Calculations on a neutral Mg atom interacting with a neutral Si atom in vacuum (pair energy minus the sum of the isolated-atom energies, lowest state found) with scalar-relativistic Hartree-Fock (remark: not checked against measurements) yield an interaction energy (1.4 Å apart) of 13.99 eV, an interaction energy (1.5 Å apart) of 10.32 eV, an interaction energy (1.6 Å apart) of 7.306 eV, an interaction energy (1.8 Å apart) of 3.209 eV, an interaction energy (2 Å apart) of 0.955 eV and an interaction energy (2.2 Å apart) of -0.158 eV.
With scalar-relativistic LDA, we obtain for an isolated pair of neutral Na and Zn atoms (lowest electronic state found, relative to the separate atoms) (remark: not checked against measurements) an interaction energy (2.8 Å apart) of -0.204 eV.
With scalar-relativistic MP2, we obtain for an isolated pair of neutral Sb and Ta atoms (lowest electronic state found, relative to the separate atoms) (remark: not checked against measurements; lacks spin-orbit coupling, which matters here) an interaction energy (1.1 Å apart) of 185.3 eV, an interaction energy (1.2 Å apart) of 121.9 eV, an interaction energy (1.3 Å apart) of 80.10 eV, an interaction energy (1.4 Å apart) of 52.53 eV, an interaction energy (1.5 Å apart) of 34.37 eV and an interaction energy (1.6 Å apart) of 22.19 eV.
With scalar-relativistic MP2, we obtain for a neutral C atom interacting with a neutral Cr atom in vacuum (pair energy minus the sum of the isolated-atom energies, lowest state found) (remark: not checked against measurements) an interaction energy (0.8 Å apart) of 54.37 eV, an interaction energy (0.9 Å apart) of 28.40 eV, an interaction energy (1 Å apart) of 14.03 eV, an interaction energy (1.1 Å apart) of 5.919 eV, an interaction energy (1.2 Å apart) of 1.237 eV and an interaction energy (1.3 Å apart) of -1.255 eV.
Calculations on a neutral K atom interacting with a neutral Cd atom in vacuum (pair energy minus the sum of the isolated-atom energies, lowest state found) with scalar-relativistic CCSD(T) (remark: not checked against measurements) yield an interaction energy (2.2 Å apart) of 2.969 eV, an interaction energy (2.4 Å apart) of 1.725 eV, an interaction energy (2.6 Å apart) of 0.976 eV, an interaction energy (2.8 Å apart) of 0.524 eV, an interaction energy (3 Å apart) of 0.256 eV and an interaction energy (3.25 Å apart) of 0.077 eV.
Calculations on an isolated pair of neutral Sc and Y atoms (lowest electronic state found, relative to the separate atoms) with scalar-relativistic r2SCAN (remark: not checked against measurements) yield an interaction energy (1.2 Å apart) of 55.34 eV, an interaction energy (1.3 Å apart) of 36.44 eV, an interaction energy (1.4 Å apart) of 23.85 eV, an interaction energy (1.5 Å apart) of 15.36 eV, an interaction energy (1.6 Å apart) of 9.685 eV and an interaction energy (1.8 Å apart) of 3.350 eV.
Calculations on a neutral B atom interacting with a neutral Bi atom in vacuum (pair energy minus the sum of the isolated-atom energies, lowest state found) with scalar-relativistic ωB97M-V (remark: not checked against measurements; lacks spin-orbit coupling, which matters here) yield an interaction energy (0.8 Å apart) of 146.3 eV, an interaction energy (0.9 Å apart) of 91.60 eV, an interaction energy (1 Å apart) of 58.48 eV, an interaction energy (1.1 Å apart) of 37.59 eV, an interaction energy (1.2 Å apart) of 23.97 eV and an interaction energy (1.3 Å apart) of 14.88 eV.
With scalar-relativistic Hartree-Fock, we obtain for an isolated pair of neutral P and Ta atoms (lowest electronic state found, relative to the separate atoms) (remark: not checked against measurements; lacks spin-orbit coupling, which matters here) an interaction energy (1.5 Å apart) of 14.37 eV, an interaction energy (1.6 Å apart) of 8.433 eV, an interaction energy (1.8 Å apart) of 1.928 eV and an interaction energy (2 Å apart) of -0.543 eV.
Calculations on a neutral Sr atom interacting with a neutral Os atom in vacuum (pair energy minus the sum of the isolated-atom energies, lowest state found) with scalar-relativistic PBE0 (remark: not checked against measurements; lacks spin-orbit coupling, which matters here) yield an interaction energy (1.1 Å apart) of 139.8 eV, an interaction energy (1.2 Å apart) of 86.87 eV, an interaction energy (1.3 Å apart) of 53.79 eV, an interaction energy (1.4 Å apart) of 32.86 eV, an interaction energy (1.5 Å apart) of 19.61 eV and an interaction energy (1.6 Å apart) of 11.36 eV.
With scalar-relativistic CCSD(T), we obtain for a neutral In atom interacting with a neutral W atom in vacuum (pair energy minus the sum of the isolated-atom energies, lowest state found) (remark: not checked against measurements; lacks spin-orbit coupling, which matters here) an interaction energy (2 Å apart) of 3.485 eV, an interaction energy (2.2 Å apart) of 0.330 eV, an interaction energy (2.4 Å apart) of -1.262 eV and an interaction energy (2.6 Å apart) of -1.870 eV.
With scalar-relativistic PBE0, we obtain for a neutral O atom interacting with a neutral In atom in vacuum (pair energy minus the sum of the isolated-atom energies, lowest state found) (remark: not checked against measurements) an interaction energy (1.1 Å apart) of 36.10 eV, an interaction energy (1.2 Å apart) of 20.55 eV, an interaction energy (1.3 Å apart) of 10.56 eV, an interaction energy (1.4 Å apart) of 4.310 eV, an interaction energy (1.5 Å apart) of 0.538 eV and an interaction energy (1.6 Å apart) of -1.630 eV.
With scalar-relativistic CCSD(T), we obtain for a neutral Rb atom interacting with a neutral Sr atom in vacuum (pair energy minus the sum of the isolated-atom energies, lowest state found) (remark: not checked against measurements) an interaction energy (0.3 Å apart) of 8923.5 eV, an interaction energy (0.35 Å apart) of 5993.9 eV, an interaction energy (0.5 Å apart) of 2239.9 eV, an interaction energy (0.6 Å apart) of 1204.3 eV, an interaction energy (0.7 Å apart) of 709.3 eV and an interaction energy (0.8 Å apart) of 451.5 eV.